First-principles data

- an isolated pair of neutral As and Rb atoms, lowest electronic state found, positive if the Rb end is positive: scalar-relativistic r2SCAN dipole moment at R = 0.7 Å 3.04 D, dipole moment at R = 0.8 Å 3.39 D, dipole moment at R = 0.9 Å 3.70 D, dipole moment at R = 1 Å 3.96 D, dipole moment at R = 1.1 Å 4.22 D, dipole moment at R = 1.2 Å 4.49 D
- gaseous Pt(SiH2CH3)(CH3)2Cp: ωB97X-D3(BJ) net dipole moment 1.79 D
- gaseous GaCl: PBE0-D3(BJ) permanent electric dipole moment 2.53 D, HOMO energy, E_HOMO -7.59 eV, theoretical HOMO–LUMO gap 5.90 eV, vibrational zero-point energy 2.1 kJ/mol, S°_298 240 J/(mol K), ω of the strongest IR band (harmonic) 355 1/cm
- gaseous IrH(NH2)Cl(CO)3: ωB97X-D3(BJ) net dipole moment 4.16 D
- gaseous MoBr4, name: molybdenum tetrabromide: ωB97M-V without VV10//ωB97X-D3(BJ) net dipole moment 0.00 D
- Mn–Rb pair (neutral atoms, isolated), for the lowest state found, signed by the polarity of the rubidium end: scalar-relativistic r2SCAN dipole moment at R = 2 Å 5.61 D, dipole moment at R = 2.2 Å 5.77 D, dipole moment at R = 2.4 Å 5.96 D, dipole moment at R = 2.6 Å 6.17 D, dipole moment at R = 2.8 Å 6.41 D, dipole moment at R = 3 Å 6.67 D
- gaseous Pd(C12H28NP2Te2)2 (C12H28NP2Te2 has SMILES CC(C)P(=[Te])(N=P([Te-])(C(C)C)C(C)C)C(C)C), from the crystal with space group P-1, 1 formula unit per primitive cell: rev-vdW-DF2 permanent electric dipole moment (μ) 0.00 D, Pd-Te bond length (avg.) 2.632 Å
- Li–Ag pair (neutral atoms, isolated), for the lowest state found, signed by the polarity of the silver end: scalar-relativistic r2SCAN dipole moment at R = 1.4 Å -3.37 D, dipole moment at R = 1.5 Å -3.43 D, dipole moment at R = 1.6 Å -3.52 D, dipole moment at R = 1.8 Å -3.80 D, dipole moment at R = 2 Å -4.13 D